Calculated properties

Crystal, Space group, Case, Method, Remark, Result
hexagonal WC, No. 187, "freestanding 1.77 nm (10-10) film, asymmetric slab of 14 atomic layers, C-terminated top surface", PBEsol on rescaled r²SCAN geometries, this method missed its lab check on elements' work functions, (Φ_top + Φ_bottom)/2 5.40 eV
reaction Ir(acac)(CO)2* + O* → Ir(CO)2* + CH3C(O)2CHC(CH3)O* on Ir(211), -, acac: acetylacetonate, rev-vdW-DF2, "the saddle is only one stage's, and another may be higher; DFT didn't follow the whole path; the saddle is mainly another motion than the bond's breaking", "breaking Ir-O bond distance at the TS 2.46 Å; forming C-O bond distance at the TS 1.41 Å; ν_imag of the transition state (magnitude, slab frozen) 110 1/cm; net Bader charge on the adsorbate in the activated complex -1.22 e; ZPE correction to the forward barrier 0.00 eV"
bare TiN(100) surface, -, "reaction [C4H7O]* + Ru(EtCp)(dmpd) → dmpd* + [C4H7O]Ru(EtCp)* (Ru(EtCp)(dmpd) = (2,4-dimethylpentadienyl)(ethylcyclopentadienyl)ruthenium) at a full inhibitor layer of butanal (bound by butanal → C4H7O* + ½ H2; 5.6 per nm²), 10 Pa gas pressure, 1.78 nm² cell", transition-state theory on r²SCAN+rVV10, "not checked against measurements; from a constrained structure, not a true saddle; the final products' energy is unknown; with estimated vibrations", "log10 of net reaction events per site per second at 150 °C, disregarding competing reactions -68.7; log10 of net reaction events per site per second at 250 °C, disregarding competing reactions -55.9; log10 of net reaction events per site per second at 350 °C, disregarding competing reactions -47.1"
an isolated pair of neutral N and Sn atoms, -, "lowest electronic state found, head-on collision, by centre-of-mass energy", scalar-relativistic r²SCAN, not checked against measurements, minimum internuclear distance at a collision energy of 1000 eV 0.4486 Å; minimum internuclear distance at a collision energy of 3000 eV 0.2871 Å
amorphous Si3N4 with 4.3 NH2 and 4.3 NH per nm², -, "Mo(CO)6 adsorbed on a full inhibitor layer of butyltrihydroxysilane (bound by Si(nBu)(OH)3 + NH2* → SiC4H11O3* + NH3; 3.4 per nm²), 1.16 nm² cell", optB88-vdW//r²SCAN+rVV10, not checked against measurements; one patch of a glass that a learned potential made; the slab has a lower form, molecular adsorption energy (negative if bound) -0.69 eV
"vacancy-compensated Y-doped Pca2₁ ZrO2, Y on 6.25% of cation sites and vacancies on 1.56% of O sites", -, "(001) epitaxial film, +3% biaxial strain, alloy modeled by one Zr30Y2O63 SQS", DFT-PBEsol, not checked against measurements, calculated E_gap (counting any defect levels) 3.36 eV
fourth transition state in the aqueous cleavage of the Ge-O bond of GeCl3-OGeH3 (a cluster model of GeO2) by water, -, "3 further explicit waters, in pure water, associative path; at this point: Ge-O breaks", ωB97M-V/SMD//B3LYP-D4, the vibrations don't confirm a saddle, Wiberg bond index (WBI) for the Ge-O bond to the departing group 0.14; intrinsic atomic orbital partial charge on the central germanium atom 1.25 e; charge of the departing O atom in the intrinsic atomic orbital basis -0.81 e
reaction Ta(HN(CH3)2)(N(CH3)2)3(NH2)* → Ta(N(CH3)2)3(NH2)* + HN(CH3)2* on N-terminated ε-TaN(10-11), -, -, harmonic transition-state theory on rev-vdW-DF2, "this method missed its lab check on barriers; only an estimate, as no saddle converged; a reactant or product has no intact minimum", log10 of the backward rate constant in site⁻¹ s⁻¹ at 300 °C and unit coverages -11.0